LAK on r²SCAN geometries predicts that an O atom (neighbours Ga at 1.91 Å (which has 4 O), In at 2.14 Å (5 O), In at 2.14 Å (5 O), Zn at 2.43 Å (4 O); 2.69 Å from the defect) at an O vacancy holding one H (charge -1; as H on metal; the missing O was bonded to 1 In and 2 Ga; nearest metals Ga at 1.5 Å, Ga at 1.7 Å, In at 2.7 Å, Zn at 3.1 Å and In at 3.5 Å) in In-Ga-Zn oxide (amorphous, 1:3:2 metal atomic ratio) (remark: such values missed their lab check; a learned potential made the glass; metals trap two of the electrons, and in HSE06 such forms are almost never as stable as charge +1) has a NQCC C_Q for ¹⁷O of 2.07 MHz and an electric field gradient asymmetry parameter of 0.17.
ωB97M(2)//PBE0-D3(BJ) gives the gas-phase reaction BMe2(Me-amd) → BMe(Me-amd) + Me (Me-amd: N,N'-dimethylacetamidinato) (remark: not checked against measurements) a DH_298 (bond dissociation enthalpy) of 344.5 kJ/mol.
CCSD(T)//ωB97X-D3(BJ) gives the gas-phase dissociative electron attachment e⁻ + SiH2FCl → SiHFCl + H⁻ (remark: not checked against measurements) a 0 K thermochemical threshold energy of 3.30 eV.
PBE0-D3(BJ)//ωB97X-D3(BJ) predicts that the gas-phase electron-impact dissociative ionization e + HfF4(AsH3) → HfF3(AsH3)⁺ + F + 2e (remark: not checked against measurements) has a 0 K thermochemical threshold energy of 12.90 eV.
HSE06 hybrid DFT gives the Va(O)-N(O) associate in rutile GeO2 (charge +2, spin 1/2, about C2v symmetry, nucleus: Ge with 5 O at 1.85 to 1.87 Å and 1 N at 2.11 Å, 2.11 Å from the atom with the most spin) (remark: the isotropic part lacks core polarization) an a_iso(⁷³Ge) of 6.63 MHz and a ⁷³Ge dipolar hyperfine constant T (A∥ = a_iso + 2T) of 0.28 MHz.
r2SCAN meta-GGA gives a Ga atom (with a share of the trapped electrons; neighbours O at 1.85, 1.87 and 1.95 Å; nearest metal In at 2.56 Å; 1.63 Å from the defect) at an O vacancy (charge 0; the missing O was bonded to 1 In, 2 Ga and 1 Zn; nearest metals Ga at 1.6 Å, In at 1.7 Å, Ga at 2.1 Å, Zn at 2.5 Å and Zn at 3.6 Å) in In-Ga-Zn oxide (amorphous, 1:2:1 metal atomic ratio) (remark: not checked against measurements; a learned potential made the glass; with the core hole its sign may differ) a Ga 1s binding energy shift in the initial-state approximation, relative to the Ga mean in the pristine film of -0.15 eV and an initial-state Ga 1s core-level shift (CLS) from the same atom's binding energy in the pristine structure of -0.08 eV.
ωB97M-V//r²SCAN+rVV10 gives CO on defective single-layer MoS2 (unsupported), with 1 in 16 S sites of the top S layer vacant (undissociated, 0.72 molecules/nm²) (remark: not checked against measurements; not fully relaxed) a binding energy to the surface (negative if bound) of -1.05 eV.
HSE06 on r²SCAN geometries predicts that a Ga atom (bonded to 4 O; 3.92 Å from the defect) at interstitial H (charge -1; as H on metal; nearest metals Zn at 1.6 Å, Zn at 2.7 Å, Zn at 2.8 Å, Zn at 3.0 Å and Zn at 3.2 Å) in amorphous Ga-Zn oxide (Ga:Zn = 1:5) (remark: such values missed their lab check; a learned potential made the glass; usually not the lowest form at this charge; includes a lasting rearrangement of the glass) has a gallium-71 quadrupolar coupling C_Q of 23.8 MHz.
RPBE//rev-vdW-DF2 predicts that HCOOH* dissociation into HCO* and OH* on W(110) has an activation barrier relative to the adsorbed reactant of 0.20 eV and an apparent activation barrier, referenced to the gas-phase reactant of -0.58 eV.
r²SCAN+rVV10 predicts that a surface Co atom (bonded to 9 Co, and to Cl and Mo of the adsorbate; 0.2 Å above the adsorbate-free surface's top heavy atom) beside reacted MoOCl4 (split into Cl2MoO (on Co) and 2 × Cl (on Co)) on bare Co(0001) (coverage 1.19 per nm²) (remark: other products may be lower) has a lower end of the Co–Co bond-length range of 2.46 Å, a longest Co-Co bond distance of 2.54 Å, a Co–Cl bond length to the adsorbate of 2.38 Å and a Co–Mo bond length to the adsorbate of 2.74 Å.
transition-state theory on ωB97M-V//r²SCAN+rVV10 predicts that the reaction GeH4(g) + Cl* → GeH3* + HCl(g) (exchange with a surface group; the two bonds swap partners) at a surface Ge atom next to Ge on Cl-covered Si(001)-2×1 (2.36 nm² cell) (remark: not checked against measurements) has a log10 of the reaction rate per free site in s⁻¹ from the gas at 1 Torr and 400 °C of -8.0, a log10 of the reaction rate per free site in s⁻¹ from the gas at 1 Torr and 600 °C of -5.4, a log10 of the reaction rate per free site in s⁻¹ from the gas at 1 Torr and 800 °C of -3.7 and a log10 of the reaction rate per free site in s⁻¹ from the gas at 1 Torr and 1000 °C of -2.5.
PBEsol on r²SCAN+rVV10 geometries gives an isolated slab with 6 metal-atom layers built from bulk antipolar Pbca Hf0.5Zr0.5O2 in the (010) orientation (clean slab, Hf and Zr on alternating planes, indexed to a 10.0 × 5.2 × 5.1 Å bulk cell) (remark: not checked against measurements) a surface energy σ (mean of both faces) of 1.7 J m⁻², an energy above the bulk monoclinic (P21/c) polymorph of 489.0 meV per cation, an E_rel of the parent crystal (reference: bulk monoclinic P21/c) of 40.9 meV per cation and a magnitude of the vacuum-level offset between the two faces of 0.81 eV.
r²SCAN+rVV10 predicts that a free-standing (101) film of 12 cation layers cut from monoclinic (P21/c) HfO2 (bare) (remark: not checked against measurements) has a distance between cation planes 1 and 2, counting inward from the surface (average of top and bottom faces) of 1.224 Å, a distance between cation planes 2 and 3, counting inward from the surface (average of top and bottom faces) of 1.961 Å, a distance between cation planes 3 and 4, counting inward from the surface (average of top and bottom faces) of 1.613 Å, a distance between cation planes 4 and 5, counting inward from the surface (average of top and bottom faces) of 1.703 Å, a distance between cation planes 5 and 6, counting inward from the surface (average of top and bottom faces) of 1.668 Å and a distance between cation planes 6 and 7, counting inward from the surface (average of top and bottom faces) of 1.683 Å.
LC-ωPBE-D3(BJ)/SMD//B3LYP-D4 gives hydrolytic cleavage of the silicon–nitrogen bond of the SiCN model compound Si(OH)3-NHSi(CH3)3 by H2O in an aqueous medium (in pure water, 3 extra waters treated explicitly, associative pathway other than the most favorable one found) (remark: this method missed its lab check; ωB97M-V's Si-N barriers are far below those from measured etch rates) an effective activation Gibbs energy at 25 °C (maximum rise above the lowest preceding minimum, reactants included) of 85.3 kJ/mol.
rev-vdW-DF2 predicts that the reaction Ti(N(CH3)2)Cl2* → Ti(N(CH3)2)Cl* + Cl* on Al-terminated Al3Ti(110) (remark: this method missed its lab check) has an activation barrier relative to the adsorbed reactant of 0.45 eV.
r²SCAN on r²SCAN+rVV10 geometries gives the reaction Si-O + H2O → Si-OH + H-O of one molecule with one Si-O bond in amorphous phase of Si2N2O (attack at the Si of one SiO3N1 unit, 1.63 Å bond picked for low saddle-point energy, leaving O shared by 2 Si with a bridging angle of 122°) (remark: not checked against measurements; a learned potential made the glass) an energy of the unreacted molecule adjacent to the bond vs. the isolated molecule and guest-free glass of -0.43 eV.
rev-vdW-DF2//r²SCAN+rVV10 gives the reaction O-H* + GaMe3 → O-GaMe2* + CH4 (first ligand exchange) on hydroxylated rutile SnO2(110), with 4.7 terminal OH and 4.7 bridging OH per nm² (1.29 nm² cell) (remark: r2SCAN+rVV10 missed its lab check on barriers; a higher saddle may lie on the way; sensitive to the slab's thickness) an energy barrier measured from the adsorbed state of 0.38 eV, a ΔE_TS with reactants at infinite separation as reference of -0.27 eV, an E_b,rev referenced to the adsorbed products of 1.71 eV and a max(E_j − E_i) over all states i and later states j of the reaction path, including the desorbed state of 0.38 eV.
r²SCAN on r²SCAN+rVV10 geometries predicts that a Br atom (in Br2HHfS; bonded to Hf; one of 2 alike) of the adsorbed product of the step O-HfBr3* + H2S → O-HfBr2(SH)* + HBr (earlier: HfBr4 binds at O-H and loses Br as HBr) on silanol-terminated SiO2 (α-cristobalite, (101) face) with 4.9 single ≡Si–OH sites per nm² (adsorbed at a surface density of 0.61 × 10¹⁴ per cm²) (remark: the product may have lower forms) has a Bader charge on Br in the ground state of -0.55 e, a Q_Bader of Br (final state, incl. core-hole charge) of 0.14 e, a ΔN_Bader of the adsorbate (core-hole state minus ground state, overestimates charge transfer) of 0.14 and a range of initial-state Br 3d5/2 core-level shifts among like atoms (max − min) of 0.29 eV.
LAK on r²SCAN geometries gives a Zn atom (bonded to 4 O; 2.77 Å from the defect) at interstitial H (charge +1; as a hydroxyl; nearest metals Zn at 2.4 Å, Zn at 2.6 Å, Zn at 2.6 Å, In at 2.7 Å and Zn at 2.8 Å) in amorphous In-Zn-O with In:Zn = 1:2 (remark: such values missed their lab check; a learned potential made the glass) a C_Q(⁶⁷Zn) of 29.7 MHz.
PBEsol (partly with r²SCAN force constants) + T-matrix and Boltzmann transport gives a H(i) center in GaAs (q = -1, defect density 1×10²⁰ cm⁻³, without phonon-carrier scattering) (remark: the same calculation in r2SCAN missed its lab check on dopants that give free carriers; the defect's scattering is probably a little low; from a small supercell, whose images affect the defect strongly) a κ_L (300 K, massless defect, IFC perturbation only) of 20.0 W m⁻¹ K⁻¹.
LC-ωPBE-D3(BJ)/SMD//B3LYP-D4 predicts that HF-mediated Al–O bond scission in [Al(OH)3–OSi(OH)3]⁻ (Al silicate cluster model) in water (extra explicit waters: 3, etchant: 1 M, path: new group binds to the metal first) (remark: this method missed its lab check; in ωB97M-V/SMD it lies below a neighboring minimum, so is no barrier from that side; includes the metal's uptake of water; the metal may hold too few waters; forms with a further bridge, which can be much lower, were left out) has a ΔG(TS3, Al–O cleavage) vs. separated reactants at 25 °C of 4.2 kJ/mol.
LAK + Boltzmann transport gives bare, step-free CsCl-type RhAl(100) surface with Rh as the terminating layer (primitive surface mesh) (remark: the same calculation in r2SCAN missed its lab check on pure metals) a non-specularity 1 − p of electron scattering (0 if specular) of 0.016, a resistivity size-effect coefficient per surface, Δρ × t, thick-film limit of 0.70 μΩ cm nm, a fraction of drift momentum lost in electron scattering, 1 - p, before relaxation (0 if specular) of 0.018 and a Δρ·d per surface, thick-film limit, p = 0 of 43.25 μΩ cm nm.
r²SCAN-D4//ωB97X-D3(BJ) gives the gas-phase dissociative ionization e⁻ + SiMe2(OEt) → SiMe2 + OEt⁺ (rearranged) + 2 e⁻ (remark: not checked against measurements) a 0 K thermochemical threshold energy of 10.27 eV.
r²SCAN+rVV10 gives a lone Ru ad-atom on Ta(100) a ΔE for adatom–surface atom exchange of 1.403 eV.